[r²SCAN with HSE06 band edges] AgMg2InS4 [I-42m], Li on Mg's site (remark: further charges may be stable): emission width at 300 K (electron capture at charge 0) = 0.32 eV
[r²SCAN+rVV10] tetragonal AgAsIn₂Se₂ [No. 119]: nearest neighbours (In–As) = 2.62 Å, nearest neighbours (In–Se) = 2.62 Å, nearest neighbours (Ag–Se) = 2.63 Å
[r²SCAN] orthorhombic CaGa₂Ni(001) slab [No. 63], Ga-terminated, with CaNi beneath: outer atoms move out from slab middle (Ga) = -0.15 Å
[r²SCAN+rVV10] monoclinic CdMgTe₂(010) slab [No. 8], CdMgTe2-terminated, with CdMgTe2 beneath, from the bulk band edges: electron affinity = 3.79 eV